Computed values

When Ge5Si4C3 [Pm] ([001], [010] shear strain component = +3.6%) is calculated with SevenNet-0 (machine-learned potential), the energy relative to the unstrained cell is 1.949 meV/atom and the shear stress is 1.021 GPa.

We ran DFT-r2SCAN on indium monoantimonide (+0.8% equibiaxial strain in (110)) and found that its energy relative to the unstrained cell is 1.116 meV/atom and its mean in-plane stress, positive in tension is 0.657 GPa.

We ran MACE-MPA-0 (machine-learned potential) on LaY3Ge2Mo2O16 [C2] (+3% biaxial strain in the (010) plane) and found that its energy relative to the unstrained cell is 17.57 meV/atom and its mean in-plane stress, positive in tension is 6.903 GPa.

When a two-dimensional crystal of NbSe2Cl2 (ΔL/L0 = +2% along the in-plane direction orthogonal to a shortest lattice vector, other dimensions clamped) is calculated with DFT-PBEsol, the energy relative to the unstrained cell is 2.688 meV/atom and the uniaxial stress, positive in tension is 1.198 N/m.

When P3Cl14Br [I4/m] (under uniaxial strain of -3% in the [110] direction) is calculated with PET-OMAD-S+D3(BJ) (machine-learned potential), the energy relative to the unstrained cell is 0.520 meV/atom and the uniaxial stress, positive in tension is -0.223 GPa.

We ran PET-OMat-S+D3(BJ) (machine-learned potential) on C8H10 [Pbca] (-1.5% equibiaxial strain in (100)) and found that its energy relative to the unstrained cell is 0.153 meV/atom and its mean in-plane stress, positive in tension is -0.175 GPa.

We ran CHGNet 0.3.0 (machine-learned potential) on layered perovskite Sr2VO4 (+1.5% equibiaxial strain in (001)) and found that its energy relative to the unstrained cell is 0.902 meV/atom and its mean in-plane stress, positive in tension is 0.287 GPa.

When NaScAs2O7 [C2] (+1% equibiaxial strain in (001)) is calculated with BLYP, the energy relative to the unstrained cell is 1.000 meV/atom and the mean in-plane stress, positive in tension is 1.132 GPa.